DFT results

When Sc on Hf's site next to Ta on Hf's site in monoclinic HfO2 (P21/c) (charge -1, spin 1/2, about C1 symmetry, nucleus: O with 1 Ta at 2.02 Å and 2 Hf at 2.07 to 2.12 Å, 2.02 Å from the atom with the most spin) is calculated with DD-PBE0 on HSE06 geometries (remark: the sign means little, as η is near 1), the ¹⁷O quadrupole coupling constant is -1.56 MHz.

We ran r2SCAN on HSE06 geometries on Co_La in hexagonal La2O3 (charge +2, spin 3, about Cs symmetry, nucleus: O with 1 Co at 1.79 Å and 3 La at 2.60 to 2.77 Å, 1.79 Å from the atom with the most spin, mean of 2 alike) (remark: a lower, rearranged state exists) and found that its ¹⁷O quadrupole coupling constant is 2.17 MHz and its ∫(ρ↑ − ρ↓) dV over the atom's Voronoi cell is 0.489 electrons.

We ran HSE06 on the Ge_Al–F_O pair in α-Al2O3 (R-3c) (charge +1, spin 1/2, about C1 symmetry, nucleus: O with 1 Ge at 1.88 Å and 3 Al at 1.89 to 2.05 Å, 1.88 Å from the atom with the most spin) (remark: this charge is never the stable one; the sign means little, as η is near 1) and found that its ¹⁷O quadrupole coupling constant is 3.04 MHz and its asymmetry parameter η is 0.92.

When Ru on Zr's site in monoclinic ZrO2 (P21/c) (charge -1, spin 1/2, about C1 symmetry, nucleus: O with 3 Zr at 2.09 to 2.15 Å, 2.72 Å from the atom with the most spin) is calculated with r2SCAN on HSE06 geometries, the ¹⁷O quadrupole coupling constant is 1.28 MHz and the ∫(ρ↑ − ρ↓) dV over the atom's Voronoi cell is 0.042 electrons.